HSE06 + SOC run on tetragonal AgIn2AsTe2 [I-4m2, #119] finished: intrinsic thermopower at 300 K with a scattering rate proportional to the density of states = -577 μV K⁻¹, intrinsic thermopower at 600 K with a scattering rate proportional to the density of states = -285 μV K⁻¹, intrinsic thermopower at 900 K with a scattering rate proportional to the density of states = -187 μV K⁻¹
r²SCAN+U run on monoclinic Cd2Mn3O8 [C2/m, #12], at 300 K finished: intragranular κ_lat along the a axis (grain size 100 nm) = 4.7 W/(m·K), grain-interior phonon thermal conductivity parallel to b at 100 nm grain size = 6.2 W/(m·K), lattice thermal conductivity along the c axis within a single 100 nm grain = 7.5 W/(m·K)
r²SCAN + SOC run on 4H-SiC [P63mc], electrons finished: S at carrier concentration 1e+18 cm⁻³ and T = 900 K = -646 μV K⁻¹, S at carrier concentration 1e+19 cm⁻³ and T = 900 K = -449 μV K⁻¹, S at carrier concentration 1e+20 cm⁻³ and T = 900 K = -262 μV K⁻¹, S at carrier concentration 1e+21 cm⁻³ and T = 900 K = -116 μV K⁻¹
r²SCAN+rVV10 run on trigonal AlSiAsSe [P3m1, #156], at 300 K finished: phonon frequency below which 50% of the heat is carried for a grain size of 100 nm = 91 cm⁻¹, phonon frequency below which 90% of the heat is carried for a grain size of 100 nm = 140 cm⁻¹